{"compound": "CuCNTe", "space_group": "No. 160", "method": "HSE06 hybrid DFT", "calculated minimum direct energy gap [eV]": 2.55, "calculated E_gap with SO coupling [eV]": 2.32, "mass per unit volume [g/cm³]": 3.73, "E_hull (compound itself excluded from the hull) [meV atom⁻¹]": 377}
{"compound": "Nb2ThCaO8", "space_group": "No. 5", "method": "HSE06 hybrid DFT", "calculated minimum direct energy gap [eV]": 5.50}